Calculated properties

[PBEsol ΔSCF on r2SCAN+rVV10 geometries] HfO₂(001) (monoclinic, aminated, 3.8 bridging NH₂ + 3.8 bridging OH per nm²), surface O atom (bonded to H and 2 Hf; accepting an H bond from O, donating an H bond to O; 0.4 Å below the adsorbate-free surface's top heavy atom) beside reacted hexafluoroacetylacetone (enol) (split into C5HF6O2 (on Hf) and H (on O)), areal coverage of 0.95 per square nanometer (remark: its lab check passed, but had no case like this; the surface is metastable, as it has a lower form; other products may be lower): core-level O 1s binding energy (from the vacuum level of the adsorbate-free surface, calibrated to one measured line) = 535.93 eV, core-level O 1s binding-energy shift (relative to the substrate's own line) = 1.11 eV
[rev-vdW-DF2] CH₃O on Ru(10-15) with 5.9 preadsorbed C₂H₅ per nm², supercell area of 1.35 nm² (remark: this method missed its lab check on clean surfaces; the layer rearranges into a higher form than its reference, and a lower one may exist; the layer has a lower arrangement that the search missed; the search may have missed a lower arrangement of the layer): formation energy (against CH4(g), H2O(g) and H2(g)) = 0.89 eV, change in adsorption energy from the clean surface (positive if weaker) = 0.92 eV
[DFT (PBEsol)] bare W(110), band of the rock of CH3 bonded to N (the highest in wavenumber of 3 such; one mode per cell) at the reacting site after the step SiMe3(NMe2) → SiMe3* + NMe2*, 1.1 nm² cell (remark: such values missed their lab check in r2SCAN+rVV10; the product may have lower forms): harmonic wavenumber = 1140 cm-1
[harmonic transition-state theory on RPBE//rev-vdW-DF2] reaction Ti(N(CH3)2)3(Cp)* → Ti(CH3NCH2)(N(CH3)2)2(Cp)* + H* on Si-terminated C54-TiSi2(111) precovered with 17.6 Ti per nm², supercell area of 1.82 nm² (remark: the program warned about an electronic state; may be too fast, as any rise to the separated fragments isn't counted): log10 of the reaction probability per collision from the gas (300 °C) = -2.2
[PBE0-D3(BJ)//ωB97X-D3(BJ)] gas-phase protolysis Pt(MeCp)(CH3)3 + CH3C(O)OH → Pt(CH3C(O)O)(MeCp)(CH3)2 + CH4 (remark: the same calculation in ωB97M-V missed its lab check on transition metals' reaction enthalpies): reaction enthalpy at 298 K = -17.9 kJ/mol
[r2SCAN on HSE06 geometries] magnesium oxide [#225], complex formed by nitrogen at the oxygen position and nitrogen at the oxygen position, charge +3, spin 1/2, about C2v symmetry, nucleus: Mg with 4 O at 1.89 to 2.11 Å and 2 N at 1.98 to 2.54 Å, 2.54 Å from the atom with the most spin, mean of 2 alike (remark: the isotropic part lacks core polarization): isotropic ²⁵Mg hyperfine coupling a = -12.8 MHz, axial ²⁵Mg hyperfine coupling b (A∥ = a + 2b) = -1.62 MHz
[r2SCAN on HSE06 geometries] rutile tin dioxide, iridium at the tin position, charge +1, spin 1, about D2h symmetry, nucleus: O with 1 Ir at 1.94 Å and 2 Sn at 2.15 Å, 1.94 Å from the atom with the most spin, mean of 2 alike: quadrupole coupling eQVzz/h of ¹⁷O = 5.70 MHz, net spin on the atom (in its Voronoi cell) = 0.162 electrons
[RPBE on r2SCAN geometries] rhodium aluminide [#221], yttrium at the rhodium position, chemical-potential range limited by precipitation of the pure elements or by vacancies forming spontaneously, without other compounds as competing phases (remark: not checked against measurements; may not be converged with the cell's size): solution energy (Rh-rich, Y from bulk Y) = 3.50 eV, solution energy (Al-rich, Y from bulk Y) = 1.92 eV